DFT results

With r2SCAN, we obtain for Mo substituting for Zn in wurtzite ZnO (P63mc) (1 in 18) a unit-cell edge length a of 3.273 Å, a lattice parameter c of 5.236 Å, an average distance from the impurity site to the 4 nearest atoms of 1.976 Å and a relative change in mean atomic volume of 2.844 %. Calculations on a two-dimensional crystal of SnTeS4 (Pmn2_1) (layer count 3) with rVV10 yield an ionization energy of 6.16 eV.